First-principles data

rev-vdW-DF2 run on clean Si(001)-(2×1) surface, band of the Ge-H stretch of GeH bonded to three Si (one mode per cell) at the reacting site after the step SiH2Cl2(g) → SiHCl2* + H* (at neighbouring atoms of two dimers in one row (bare Ge and bare Ge)), A_cell = 2.4 nm² (remark: the product may have lower forms) finished: ⟨d⟩ of the stretching bonds = 1.555 Å
rev-vdW-DF2 run on hydroxylated (101) face of α-cristobalite SiO2 with 4.9 OH nm⁻² present as single silanols, band of the Hf-O stretch of OH bonded to Hf (mixed with the motion of the slab's own bonds; the highest in wavenumber of 3 such; one mode per cell) at the reacting site before the step Hf-O-H* + SiCl4 → Hf-O-SiCl3* + HCl (earlier: HfCl4 binds at O-H and loses Cl as HCl, then H2O replaces the grafted group's Cl with OH, releasing HCl (three times)), A_cell = 1.6 nm² finished: ⟨d⟩ of the stretching bonds = 1.924 Å